wurtzite ZnO with Cd on 25% of the cation sites ((0001) film at 0% biaxial strain, one quasi-random Zn36Cd12O48 cell, single domain) was studied in DFT (LDA) (remark: not checked against measurements; the gap is narrow, which makes responses unsure), where its piezoelectric constant e33 equals 1.44 C/m², its piezoelectric constant e31 equals -0.70 C/m², its piezoelectric constant e15 equals -0.56 C/m² and its piezoelectric constant e31,f of a clamped film equals -1.55 C/m². Within r²SCAN+rVV10, Ag(Mg) in Mg₃CdTe₄ [P4̄3m] (alloy with ordered site occupancies) is found to have a Bader charge of the Ag atom (defect charge -1) of 0.15 e. a free-standing (001) film of 6 cation layers cut from θ (C2/m) Al2O3 (indexed on a 11.8 × 2.9 × 5.6 Å cell, bare) was studied in one-shot HSE06 on r²SCAN+rVV10 orbitals and geometries (remark: not checked against measurements; the k-mesh can miss a band edge), where its ionisation energy (mean of both faces) equals 9.51 eV, its electron affinity (mean of both faces) equals 4.54 eV and its theoretical band gap (counting any surface states) equals 4.97 eV. Within r²SCAN on HSE06 geometries, the B(Mg)-Na(Mg) complex in MgO [Fm3̄m] (charge -1, spin 1/2, about Cs symmetry, nucleus: O with 6 Mg at 2.05 to 2.12 Å, 4.2 Å from the atom with the most spin, mean of 2 alike) is found to have a quadrupole coupling eQVzz/h of ¹⁷O of -0.26 MHz and a net spin on the atom (in its Voronoi cell) of 0.003 electrons. Within RPBE//r²SCAN+rVV10, the removal of one surface atom as Zr(g) on Cl-covered ZrN(100) at a coverage of 19.1 Cl atoms/nm², starting from the clean surface (0.84 nm² surface cell) (remark: not checked against measurements; a rebuilt layer, which a real surface needn't reach; an upper bound; its electronic state is in doubt; the slab may be too thin) is found to have a removal energy (at the easiest site found, with any ligands taken from the surface) of 10.46 eV. Within harmonic transition-state theory on optB88-vdW//rev-vdW-DF2, the surface reaction Al(C₂H₅)₃_ads → Al(C₂H₅)₂_ads + C₂H₅_ads at the Al/Ru-terminated (110) surface of RuAl (remark: the same calculation in rev-vdW-DF2 missed its lab check on barriers) is found to have a log10 of the forward rate constant in s⁻¹ (200 °C) of 9.0, a log10 of the forward rate constant in s⁻¹ (300 °C) of 9.8, a log10 of the forward rate constant in s⁻¹ (400 °C) of 10.3, a log10 of the backward rate constant in s⁻¹ (300 °C, per site at unit coverages) of 7.8 and a log10 of the reaction probability per collision from the gas (300 °C) of 0.0. A Zn atom (bonded to 4 O; 2.92 Å from the defect) at an O vacancy (charge 0; the missing O was bonded to 4 Zn; nearest metals Zn at 1.5 Å, Zn at 1.7 Å, Zn at 2.4 Å, Zn at 2.9 Å and Zn at 3.0 Å) in amorphous Ga-Zn oxide (Ga:Zn = 1:5) was studied in DFT-r2SCAN (remark: such values missed their lab check; a learned potential made the glass; includes a lasting rearrangement of the glass; the sign means little, as η is near 1), where its quadrupole coupling C_Q of ⁶⁷Zn equals 44.2 MHz and its field-gradient asymmetry η equals 0.99. Within DFT (LDA), polar orthorhombic (Pca21) Hf0.25Zr0.75O2 with Y on 6.25% of the cation sites and compensating vacancies on 1.56% of the O sites (stress-free, one quasi-random Zr23Hf7Y2O63 cell, single domain, axis 1 the long one and 3 along the polarization as counted from fluorite) (remark: not checked against measurements) is found to have a piezoelectric constant e33 of -1.58 C/m², a piezoelectric constant e31 of -0.82 C/m², a piezoelectric constant e32 of -1.55 C/m², a piezoelectric constant e15 of -0.09 C/m² and a piezoelectric constant e24 of 0.73 C/m². The removal of one surface atom as GeF(g) on Ge(111), with one H on each top Ge atom, after replacing 4.8 H per nm² by F (1.25 nm² cell) was studied in rev-vdW-DF2//r²SCAN+rVV10 (remark: not checked against measurements; an upper bound), where its removal energy (at the easiest site found, with any ligands taken from the surface) equals 3.73 eV. Within rev-vdW-DF2, the reaction NH2NH* → NH2* + NH* on Rh(100) is found to have a N-N distance in the transition state (breaking bond) of 2.05 Å, a magnitude of the transition state's imaginary frequency (rigid slab) of 316 cm-1, a net Bader charge on the adsorbate in the transition state of -0.45 e and a zero-point correction to the forward barrier of -0.13 eV. B(Si) in HfSiO₄ [I4₁/amd] (spin state with total moment 1 μB for defect charge 0 and 0 μB for defect charge -1) was studied in DFT-HSE06 (remark: the carrier moves to other atoms on the way, and a lower barrier may exist; such barriers missed their lab check, and real ones can be far lower), where its classical capture barrier from the configuration-coordinate curves (hole capture at charge -1) equals 0.02 eV and its Marcus capture barrier (hole capture at charge -1) equals 0.00 eV. initially bare Nb(110), after adsorbing 19.6 O per nm² (0.92 nm² cell) was studied in r²SCAN+rVV10 (remark: a rebuilt layer, which a real surface needn't reach), where its mean Bader charge before the modification (surface Nb bonded to 1 O of the added atoms) equals 0.10 e, its mean Bader charge after the modification (surface Nb bonded to 1 O of the added atoms) equals 0.42 e, its mean length of the intact back bonds to Nb before the modification (surface Nb bonded to 1 O of the added atoms) equals 2.835 Å and its mean length of the intact back bonds to Nb after the modification (surface Nb bonded to 1 O of the added atoms) equals 2.929 Å. Within DFT-r2SCAN, an O atom (bonded to 1 In and 2 Ga; 3.08 Å from the defect) at an O vacancy with two H 4.2 and 7.2 Å away (charge +2; as one H on metal and a hydroxyl; the missing O was bonded to 3 Ga; the metals nearest to the vacant site are Ga at 1.9 Å, Ga at 2.2 Å, Ga at 2.3 Å, Ga at 3.0 Å and Ga at 3.0 Å) in amorphous InGaO_x (In/Ga = 1/5) (remark: not checked against measurements; a learned potential made the glass; without the cell's charged background, about 0.2 eV higher per unit of positive charge; with the core hole its sign may differ) is found to have an initial-state O 1s binding-energy shift (relative to its element's mean in the defect-free film) of 0.21 eV and an initial-state O 1s binding-energy shift (relative to the same atom without the defect) of -0.13 eV. A Ti atom (in C2H8NOTi; bonded to O and N, and to 2 O of the surface) of the adsorbed product of the step (O)2Ti(NMe2)2* + H2O → (O)2Ti(NMe2)(OH)* + HNMe2 (earlier: Ti(NMe2)4 binds at O-H and loses NMe2 as HNMe2, then the grafted group loses NMe2 as HNMe2 to another O-H) on hydroxyl-covered anatase TiO₂(001) with a terminal OH density of 4.7 × 10¹⁴ cm⁻² (θ = 0.78 nm⁻²) was studied in HSE06 ΔSCF on r²SCAN+rVV10 geometries (remark: not checked against measurements; the real surface's full reconstruction is left out; one NMe2 had taken a further hydrogen beforehand, which the equation doesn't show; the product may have lower forms; less sure, as electrons probably drifted into a level that the hole pulls down; less sure for a transition metal in a compound), where its core-level Ti 2p3/2 binding-energy shift (relative to Ti bonded to 4 N in gaseous Ti(NMe2)4) equals 2.89 eV. Nickel diffusing by the vacancy mechanism in ScAl [Pm3̄m] (occupying the Sc lattice site, associated with a missing Sc atom) was studied in PBEsol on r²SCAN geometries (remark: the same calculation in r2SCAN missed its lab check; the whole cell distorts, so it may depend on the cell's size; may not be converged with the cell's size; an upper bound), where its activation energy of diffusion at a fixed vacancy concentration equals 1.72 eV. Within harmonic transition-state theory on rev-vdW-DF2, ScCl₃* dissociation to ScCl₂* and Cl* on the Al/Sc-terminated Al₃Sc(111) surface at a preadsorbed CH₃CH(CH₂)CH₃ coverage of 3.4 nm⁻² (surface cell area 1.16 nm²) (remark: this method missed its lab check on clean surfaces' barriers; the layer rearranges into a higher form than its reference, and a lower one may exist; the saddle has no imaginary mode on a rigid slab; may be too fast, as any rise to the separated fragments isn't counted) is found to have a log10 of the forward rate constant in s⁻¹ (200 °C) of 7.4, a log10 of the forward rate constant in s⁻¹ (300 °C) of 8.3 and a log10 of the forward rate constant in s⁻¹ (400 °C) of 8.9.